Calculated properties

With transition-state theory on r2SCAN+rVV10, we obtain for the reaction Ru(C6H6)(chd) → C12H13Ru* + H* (by C-H scission; Ru(C6H6)(chd) = (benzene)(1,3-cyclohexadiene)ruthenium) at a full inhibitor layer of butanethiol (bound by BuSH → C4H9S* + ½ H2; 6.1 per nm²), less one molecule per cell, on bare copper(111) (1.48 nm² cell, gas at 10 Pa) (remark: not checked against measurements; assumes that the H is carried off; with estimated vibrations) a log10(net TOF / s⁻¹) at 150 °C, without competing reactions of -23.6, a log10(net TOF / s⁻¹) at 250 °C, without competing reactions of -19.2 and a log10(net TOF / s⁻¹) at 350 °C, without competing reactions of -16.2.
With transition-state theory on rev-vdW-DF2//r2SCAN+rVV10, we obtain for the reaction [C4H9S]* + TiI4 → I* + [C4H9S]TiI3* at a full inhibitor layer of butanethiol (bound by BuSH → C4H9S* + ½ H2; 5.6 per nm²), less one molecule per cell, on bare TiN(100) (1.78 nm² cell, gas at 10 Pa) (remark: not checked against measurements; from a constrained structure, not a true saddle; the reference layer relaxed to a lower form; the top is only an upper limit; the top may be a constrained point on the way into the layer; the top of the way in, as none of the reaction's own was located; with estimated vibrations) a log k (base 10, k in s⁻¹) for the surface reaction from the adsorbed state at 400 °C of -7.5.
Calculations on the reaction Mo(CO)6 → Mo(CO)5* + CO* at a full inhibitor layer of (dimethylamino)dimethyl(octyl)silane (bound by SiMe2(nOct)(NMe2) → SiC11H26N* + CH3*; 1.3 per nm²), less one molecule per cell, on bare tungsten(110) (1.48 nm² cell, gas at 10 Pa) with transition-state theory on r2SCAN+rVV10 (remark: not checked against measurements; an upper limit; with estimated vibrations) yield a log10(net TOF / s⁻¹) at 150 °C, without competing reactions of 4.2, a log10(net TOF / s⁻¹) at 250 °C, without competing reactions of 4.2 and a log10(net TOF / s⁻¹) at 350 °C, without competing reactions of 4.1.
With transition-state theory on optB88-vdW//r2SCAN+rVV10, we obtain for the reaction MoF6 → MoF5* + F* at a full inhibitor layer of ethanol (bound by EtOH + OH* → C2H5O* + H2O; 5.4 per nm²), less one molecule per cell, on amorphous Al2O3 with 7.2 OH per nm² (1.11 nm² cell, gas at 10 Pa) (remark: not checked against measurements; one patch of a glass that a learned potential made; other bonds change too; the inhibitors move aside, over an unknown barrier; the product can fall back, so it assumes a further step that takes 1 s; the slab has a lower form; with estimated vibrations) a log10(net TOF / s⁻¹) at 250 °C, without competing reactions of -6.1.